{"formula": "Si", "sg": "Fd-3m", "case": "C on Si's site at the Frank partial of interstitial type, Burgers vector 1/3⟨111⟩, line along ⟨110⟩, fault plane (111), core structure: 5/7 ring, with every atom fourfold, one defect per 15.4 Å of line", "xc": "r2SCAN meta-GGA", "remark": "this method missed its lab check", "binding energy to the dislocation (positive = attractive) at a Fermi level 0.16 eV above the VBM [eV]": 1.65, "binding energy to the dislocation (positive = attractive) at a Fermi level 0.42 eV above the VBM [eV]": 1.65}
{"formula": "SiO2 on (001)-oriented Si0.75Ge0.25 strained to match the silicon lattice", "case": "Si atom (bonded to 3 O at 1.61 to 1.64 Å and 1 Si at 2.41 Å; 1.2 Å from the defect's centre; 3.3 Å into the amorphous SiO2 from the interface) at an O vacancy (charge 0; 2.7 Å into the amorphous SiO2 from the interface) in a stack", "xc": "r2SCAN ΔSCF on HSE06 geometries", "remark": "atoms' shifts narrowly missed their lab check; one small model of the interface; the alloy is an ordered stand-in; the frozen core made Si's shifts 12% too large in test molecules; includes this model's interface dipole", "Si 2p core-level shift relative to the mean binding energy inside defect-free Si0.75Ge0.25 [eV]": 3.18}
{"formula": "In2O3 in the amorphous state", "case": "O atom (bonded to 4 In at 2.12 to 2.22 Å) (the higher in coupling of 2 such), pristine structure from quench run 3", "xc": "LAK on r2SCAN geometries", "remark": "such values missed their lab check; a learned potential made the glass", "C_Q(¹⁷O) [MHz]": 1.91}
{"formula": "clean W(110) single-crystal surface", "case": "ordered monolayer of the phosphonic acid C12H11O3P (R-PO(OH)2 → RPO3H* + ½ H2, R = biphenyl-4-yl), coverage 4.72 molecules nm⁻², 2 per surface cell", "xc": "BEEF-vdW on rev-vdW-DF2 geometries", "remark": "not checked against measurements", "average reaction energy per adsorbate (uncoated surface and gas as reference, negative = favourable) [eV]": -2.78, "WF of the uncoated surface [eV]": 5.06}